Calculated properties

melt-quenched amorphous Si-Al-O-N (cation ratio Si:Al = 80:20, N/(N+O) = 0.1) by a learned potential → density ρ 2.374 g/cc, atomic density (N) 71.156 atoms/nm³, mean cation coordination number 4.017
amorphous La55Si36Ti9 oxide by DFT-r2SCAN (remark: a learned potential made the glass) → form. energy -3.438 eV per atom